Computed values

| formula | space group | system | method | calculated band gap [eV] |
|---|---|---|---|---|
| ZrBaCs<sub>2</sub>S<sub>4</sub> | P-3m1 | under 2 GPa | PBE | 0.00 |